DFT results

rhombohedral MgNiO3 (R-3), neutral H in an interstitial position (H_i), 40-atom cell by r²SCAN -> calculated maximum gap around the Fermi energy 1.031 eV, calculated HOMO-LUMO energy gap ΔE_HL 1.031 eV
hexagonal Pd2AuZn6(10-10) (P-62m), 12.7 Å film by TM -> E_vac − E_F 4.63 eV
orthorhombic Cs2LiSb (Cmcm) by rMGGAC (remark: doubtful) -> m_h* (harmonic average over directions) 2.150 m_e
orthorhombic Pb4SnSe2Te3(010) (Imm2), 12.6 Å film by HSE12s -> E_vac − E_VBM 4.62 eV
triclinic Ge5Si2C9 (P1) by r²SCAN -> density of electronic states g(E) within roughly 0.4 eV on either side of the Fermi level 0.155 states/eV per atom
hexagonal LaBr3 (P63/m), I substituting for Br, 1 in 18 by GW (G0W0 from r2SCAN) -> calculated maximum gap around the Fermi energy 5.637 eV, calculated HOMO-LUMO energy gap ΔE_HL 5.637 eV; vs observed: undoped LaBr3 (P63/m): band gap = 5.3 eV
hexagonal ScAuGa(11-20) (P63/mmc), 4.4 Å film by LDA -> density of electronic states g(E) within roughly 0.2 eV on either side of the Fermi level 0.946 states/eV per atom
NbWV2S5Te3 (Pm) by r²SCAN -> density of electronic states g(E) within roughly 0.4 eV on either side of the Fermi level 0.364 states/eV per atom, near-E_F spin polarization -37.80 %, largest single-site spin moment (m_max) 1.242 μB